Within vdW-DF2, CdLa3O (Pm-3m) is found to have a formation energy of -1.46 eV per atom.
Within r2SCAN meta-GGA, ordered Sn0.25Si0.75Pb (Amm2) is found to have a formation energy of 0.34 eV per atom.
K2BaMgP2 (P-4m2) was studied in DFT-LDA (remark: doubtful: it includes the strain energy of another functional's geometry), where its formation energy equals -0.53 eV per atom.
GaAl2In2BAs6 (Cm) was studied in PET-OMat-S+D3(BJ) (machine-learned potential), where its formation energy equals -0.13 eV per atom.
TiSi3O8 (Pmmm) was studied in DFT-LDA, where its formation energy equals -3.08 eV per atom.
Within MS-B86bl, Au2Ga (P6_3/mmc) is found to have a formation energy of -0.16 eV per atom.
Within r²SCAN+D3(BJ), Cd3N2 (P63/mmc) is found to have a formation energy of 0.44 eV per atom. In experiments on Cd3N2 (Sc2O3 type, Ia-3), the formation enthalpy is 38.6 kcal/mol (298 K).
CaAl2Cu4 (I4/mmm) was studied in HSE06 hybrid DFT (remark: doubtful: it includes the strain energy of another functional's geometry), where its formation energy equals -0.24 eV per atom.